First-principles data

| Crystal | System | Method | Remark | Result |
|---|---|---|---|---|
| (101)-oriented α-cristobalite SiO₂ with a single-silanol surface concentration of 4.9 × 10¹⁴ cm⁻² | C atom (in C4H12NOSi; bonded to N and 3 C) of the adsorbed product of the step O-SiH2(NHtBu)* + OH → O-SiH(NHtBu)(OH)* + H (earlier: SiH2(NHtBu)2 binds at O-H and loses NHtBu as tBuNH2), areal coverage of 0.61 per square nanometer | r²SCAN on r²SCAN+rVV10 geometries | the product may have lower forms | Bader charge of C (ground state) 0.42 e; Bader charge of C (with the core hole, counting its charge) -0.71 e; adsorbate's gain of Bader electrons with the core hole (which overstates the charge transfer) 0.09 |
| (0001)-oriented α-Al₂O₃ with its surface hydroxylated to 15.3 bridging OH per nm² | C atom (in a molecule with no bond to the surface; bonded to H, O and C) of intact adsorbed benzaldehyde, areal coverage of 0.73 per square nanometer | r²SCAN on r²SCAN+rVV10 geometries | - | Bader charge of C (ground state) 1.00 e |
| (0001) surface of β-Si₃N₄ with NH₂ and NH coverages of 6.0 and 6.0 nm⁻² | C atom (in a molecule with no bond to the surface; bonded to 2 H, O and C; one of 3 alike) of intact adsorbed (3-aminopropyl)triethoxysilane, areal coverage of 0.67 per square nanometer | r²SCAN on r²SCAN+rVV10 geometries | - | Bader charge of C (ground state) 0.53 e; Bader charge of C (with the core hole, counting its charge) -0.56 e; adsorbate's gain of Bader electrons with the core hole (which overstates the charge transfer) 0.06; range of the initial-state C 1s shifts over the like atoms (highest less lowest) 0.16 eV |
| bare, unpassivated (001) surface of the monoclinic polymorph of HfO₂ | C atom (bonded to 3 H and Ga, and to Hf of the surface) of intact adsorbed GaMe3, areal coverage of 0.95 per square nanometer | r²SCAN on r²SCAN+rVV10 geometries | the surface is metastable, as it has a lower form | Bader charge of C (ground state) -0.67 e; Bader charge of C (with the core hole, counting its charge) -1.35 e; adsorbate's gain of Bader electrons with the core hole (which overstates the charge transfer) 0.22 |
| bare Al(111) | C atom (in C4H10AlO; bonded to 3 H and C; one of 2 alike) of the adsorbed product of the step AlMe2(OiPr) → AlMe(OiPr)* + Me*, coverage 0.91 per nm² | r²SCAN on r²SCAN+rVV10 geometries | the product may have lower forms | Bader charge of C (ground state) -0.04 e |
| Ta(110) (clean surface) | C atom (in C6H18HfN3; bonded to 3 H and N; C-N 1.44 Å) of the adsorbed product of the step Hf(NMe2)4 → Hf(NMe2)3* + NMe2*, areal coverage of 0.81 per square nanometer | r²SCAN on r²SCAN+rVV10 geometries | the product may have lower forms | Bader charge of C (ground state) 0.41 e |
| Cu(111) (clean surface) | C atom (bonded to 2 H and C, and to 3 Cu of the surface) of intact adsorbed C2H5, areal coverage of 1.14 per square nanometer | r²SCAN on r²SCAN+rVV10 geometries | - | Bader charge of C (ground state) -0.35 e; Bader charge of C (with the core hole, counting its charge) -1.13 e; adsorbate's gain of Bader electrons with the core hole (which overstates the charge transfer) 0.64 |
| Ge(100)-(2×1), with one H on each dimer atom | C atom (in C2H5; bonded to 2 H and C, and to Ge of the surface) of the adsorbed product of the step Ge-H* + ZnEt2 → Ge-Et* + ZnHEt, coverage 0.78 per nm² | r²SCAN on r²SCAN+rVV10 geometries | the product may have lower forms | Bader charge of C (ground state) -0.30 e; Bader charge of C (with the core hole, counting its charge) -1.17 e; adsorbate's gain of Bader electrons with the core hole (which overstates the charge transfer) 0.49 |